DFT results

PBE0-D3(BJ)/SMD//B3LYP-D4 predicts that the aqueous cleavage of the Zr-O bond of Zr(OSiH3)2(OH)-OSiH3 (a cluster model of a silicate of Zr) by acid hydrolysis with H3O⁺ (hydrolysis in 1 M etchant with 3 extra explicit solvent waters) (remark: this method missed its lab check; the metal has fewer neighbors than in many solids, so may react far more easily than its film; the metal may hold too few waters; ωB97M-V's barriers on metals are below measured ones; forms with a further bridge, which can be much lower, were left out) has an effective activation Gibbs energy at 25 °C (maximum rise above the lowest preceding minimum, reactants included) of 53.7 kJ/mol and a decadic logarithm of the Eyring–Polanyi rate per bond in s⁻¹ at 25 °C with etchant at 1 mol dm⁻³ of 3.4.
hybrid DFT (HSE06) gives an O monovacancy near the interface of Al2O3-capped, In-terminated InP(001) (0.7 Å into the amorphous Al2O3 from interface 2, the lower cation-terminated (001) face of InP against Al2O3, at a site bonded to 2 Al + 1 In) (remark: one site in one model; a lower structure may be missing; this method missed its lab check) a Fermi level position above the InP VBM where the stable charge state changes between +2 and 0 of 0.22 eV, a (+2/0) charge transition level below the CBM of InP of 1.10 eV, a trap energy ET − EV for the +2/0 transition, with respect to the a-Al2O3 valence band of 1.56 eV and a trap level (+2/0) below EC of a-Al2O3 of 3.87 eV.
HSE06 on r2SCAN geometries gives an In atom (bonded to 5 O at 2.00 to 2.39 Å) in amorphous oxide with a metal composition of In:Ga:Zn = 1:4:1 (non-defective cell, melt-quench realization 3) (remark: such values missed their lab check, which had only other elements; a learned potential made the glass) a ¹¹⁵In NQCC (C_Q) of -301 MHz.
PBEsol on r2SCAN geometries gives Sn-for-Zr substitution in amorphous ZrB2 (mean across local environments, one per site) (remark: not checked against measurements; a learned potential made the glass; some hops end in hardly any well; some hops differ from the host atom's; sites were chosen for an easy hop of the host's atom) an activation energy offset from zirconium self-diffusion by vacancy hopping (migration energy difference minus vacancy binding energy) of -1.15 eV.
DD-PBE0 on HSE06 geometries gives W on Hf's site next to a vacancy of Hf in HfZrO4 (Pc) (polar orthorhombic phase, Hf and Zr in alternate (001) planes, charge -1, spin 1/2, about C1 symmetry, nucleus: Zr with 7 O at 2.01 to 2.28 Å, 2.15 Å from the atom with the most spin) (remark: this charge is never the stable one; the isotropic part lacks core polarization) a ⁹¹Zr anisotropic hyperfine coupling constant b (A∥ = a + 2b) of -1.10 MHz.
DFT (r2SCAN) predicts that an additional He atom in a-Ta2N (in one cell, at the most stable site, with nearby atoms N 2.24, Ta 2.25, N 2.42, N 2.45, N 2.50, Ta 2.81 Å away) (remark: a learned potential made the glass) has a lowest of the three He vibrational frequencies with host atoms fixed of 334 cm-1, a He vibrational frequency (host atoms fixed, middle of three modes) of 407 cm-1 and a highest of the three He vibrational frequencies with host atoms fixed of 542 cm-1.
r2SCAN+rVV10 predicts that a C atom (bonded to H, 2 C and Sc; one of 10 alike) of intact adsorbed ScCp3 on clean Cu(111) (at a coverage of 1.14/nm²) (remark: partly dissociated, with a bond stretched by over 18%) has a r(C-H) of 1.08 Å, a shortest C–C bond of 1.41 Å, an upper end of the C–C bond-length range of 1.42 Å, a r(C-Sc) of 2.46 Å and a height along the surface normal, measured from the adsorbate-free slab's topmost heavy atom of 4.5 Å.
rev-vdW-DF2 gives the Nb_Rh substitutional defect 0.5 Å beneath the Si-terminated MnP-type RhSi(011) surface (shortest axis b, longest axis c) a perpendicular height of niobium measured from the outermost atoms of the clean surface of -0.09 Å, a distance of Nb from the ideal lattice position of 0.45 Å, a Nb–Si nearest-neighbour distance of 2.49 Å, a Nb–Rh nearest-neighbour distance of 2.78 Å, a partial charge on Nb from Bader analysis of 0.87 e and a largest atomic displacement in the host lattice of 0.19 Å.